When an In atom (bonded to 5 O; 3.64 Å from the defect) at interstitial H (charge -1; as a hydroxyl; nearest metals In at 2.7 Å, In at 2.7 Å, In at 3.0 Å, In at 3.3 Å and In at 3.5 Å) in In-Ga-Zn oxide (amorphous, 3:1:1 metal atomic ratio) is calculated with r²SCAN (remark: such values missed their lab check, which had only other elements; a learned potential made the glass; it may ionize in a larger cell; metals trap two of the electrons, and in HSE06 such forms are almost never as stable as charge +1), the ¹¹⁵In quadrupolar coupling constant C_Q is 261 MHz and the asymmetry parameter of the nuclear quadrupole interaction is 0.54.
When CCHCHCCCHO adsorbed on Ir(211) is calculated with RPBE//rev-vdW-DF2 (remark: the same calculation in rev-vdW-DF2 missed its lab check), the formation energy E_f with respect to gaseous CH4, H2O and H2 is 8.70 eV.
When N on O's site in amorphous In-Ga-Zn oxide (In:Ga:Zn = 4:1:1) (mean over sites, Fermi level at the conduction band minimum, against ½N2 and ½O2) is calculated with HSE06 (remark: a learned potential made the glass; not checked against measurements, and a related check on crystals missed), the formation energy at charge +1 is 5.31 eV and the formation energy at charge -1 is 4.37 eV.
We ran CCSD(T)//PBE0-D3(BJ) on the gas-phase reaction SiH3(OiPr) → SiH3(OH) + propene (remark: not checked against measurements) and found that its enthalpy of activation, ΔH‡, at T = 298 K for one step is 255.4 kJ/mol.
We ran harmonic transition-state theory on RPBE//rev-vdW-DF2 on the Cu(111) surface reaction between an adsorbed hfac ligand and CH3CH2OH* that produces H(hfac)* and CH3CH2O* (Hhfac: hexafluoroacetylacetone (enol), hfac: hexafluoroacetylacetonate) (remark: a lower minimum lies just before the saddle) and found that its 200 °C forward rate constant per site at unit coverages, log10(k/s⁻¹) is 1.2, its 300 °C forward rate constant per site at unit coverages, log10(k/s⁻¹) is 2.9 and its 400 °C forward rate constant per site at unit coverages, log10(k/s⁻¹) is 4.1.
When an O atom (neighbours Zn at 2.04 Å (which has 5 O), In at 2.06 Å (5 O), In at 2.09 Å (5 O), Zn at 2.10 Å (5 O)) in amorphous In-Zn-O with In:Zn = 1:1 (defect-free quenched configuration #4, spectral broadening 1 eV, measured ZnO peak used as the energy calibration standard) is calculated with LAK with a full core hole on r2SCAN geometries (remark: such values missed their lab check; a learned potential made the glass), the oxygen K-edge XAS onset (0.25 Mb cross-section threshold) is 531.69 eV, the spectral centroid Ec of the oxygen K-edge absorption in the range 528 to 548 eV is 538.46 eV, the location of the 1st of 3 maxima in the O K-edge absorption cross-section is 535.4 eV, the O K-edge NEXAFS peak energy (2nd peak out of 3) is 538.9 eV and the photon energy at the 3rd of 3 O K-edge absorption maxima is 541.9 eV.
We ran rev-vdW-DF2 on the formation of IrF5* and SiCl3F* from IrF6* and SiCl3* on the Si-terminated (011) facet of IrSi (unit cell with b < a < c) (remark: this method puts whole depositions too far uphill) and found that its ΔE_rxn (species adsorbed separately) is -1.17 eV.
We ran LDA on 8-layer 3R-WSe2 (AbA BcB CaC AbA BcB CaC AbA BcB) (site letters run upward through the stack, cations lowercase and anions uppercase) (remark: not checked against measurements) and found that its Ev vs. top-surface vacuum level is -5.163 eV and its CBM energy referenced to the top-surface vacuum level is -4.437 eV.
We ran PBEsol ΔSCF on r2SCAN+rVV10 geometries on a surface Al atom (bonded to 6 Ni and 2 Al, and to 2 F of the adsorbate; 0.2 Å above the adsorbate-free surface's top heavy atom) beside reacted XeF2 (split into Xe (with no bond to the surface) and 2 × F (on Al)) on NiAl(110) (clean surface) (adsorbed at an areal density of 1.08/nm²) (remark: its lab check passed, but had no case like this; other products may be lower) and found that its ΔEB(Al 2p3/2) relative to the substrate line is 1.09 eV.
When an O atom (bonded to 1 In, 1 Ga and 1 Zn; 2.77 Å from the defect) at interstitial H (charge -1; as a hydroxyl; nearest metals Ga at 2.4 Å, In at 2.6 Å, In at 2.7 Å, Ga at 2.7 Å and Ga at 2.9 Å) in amorphous InGaZnO4 of low density (5.53 g/cm³) is calculated with LAK on r2SCAN geometries (remark: such values missed their lab check; a learned potential made the glass; metals trap two of the electrons, and in HSE06 such forms are almost never as stable as charge +1), the ¹⁷O quadrupole coupling C_Q (eQV_zz/h) is 3.29 MHz.
When an O atom (bonded to 4 Zn at 1.95 to 2.07 Å) in amorphous Ga-Zn-O with Ga:Zn = 1:5 (pristine, quenched model 1) is calculated with r²SCAN (remark: such values missed their lab check; a learned potential made the glass), the ¹⁷O quadrupole coupling C_Q (eQV_zz/h) is -1.66 MHz and the asymmetry parameter of the nuclear quadrupole interaction is 0.45.
When gaseous TiCl2(NMe2)2 (name: dichlorobis(dimethylamido)titanium) is calculated with PBE0-D3(BJ)//ωB97X-D3(BJ) (remark: not checked against measurements), the ionisation energy (vertical) is 8.45 eV, the first adiabatic ionization energy is 7.69 eV, the EA_v is 0.73 eV, the adiabatic EA is 1.43 eV and the first VDE of the corresponding monoanion is 1.85 eV.
We ran B2GP-PLYP-D3(BJ)//ωB97X-D3(BJ) on dissociative attachment (e + AgO → Ag + O⁻, gas phase) (remark: not checked against measurements) and found that its thermochemical threshold at 0 K is 0.47 eV.
We ran RPBE//rev-vdW-DF2 on the reaction vtms* → Si(CH3)3* + CH2CH* on Al-terminated θ-CuAl2(001) (vtms: vinyltrimethylsilane, SiC5H12) and found that its energy barrier for the surface reaction from the adsorbed initial state is 1.34 eV and its apparent activation barrier, referenced to the gas-phase reactant is 0.80 eV.
We ran HSE06 (partly with r2SCAN force constants) + T-matrix and Boltzmann transport on Au on Mg's site in MgO (Fm-3m) (charge +1, 2 unpaired electrons, no free-carrier scattering, 1e20 defects/cm³, 300 K, relaxation-time approximation) (remark: the same calculation in r2SCAN missed its lab check on dopants that give free carriers; the defect's scattering is probably a little low; leaves out scattering by the defect's spin or reorientation) and found that its phonon frequency at 50% cumulative lattice thermal conductivity is 7.1 THz and its phonon MFP at 50% thermal conductivity accumulation is 21 nm.
When the band of the N-H stretch of hydrogen-bonded NH bonded to Hf and Si (one mode per cell) at the reacting site after the step N-H* + Hf(MeCp)2Me(OMe) → N-Hf(MeCp)2(OMe)* + CH4 on β-Si3N4(0001) with surface densities of 6.0 nm⁻² for NH2 and 6.0 nm⁻² for NH (cell area 1.5 nm²) is calculated with r2SCAN+rVV10 (remark: the product may have lower forms), the average interatomic distance in the bonds that stretch is 1.027 Å, the bond-projected interatomic force constant in Cartesian coordinates is 36.0 eV/Å² and the hydrogen-to-nitrogen distance in the hydrogen bond is 2.05 Å.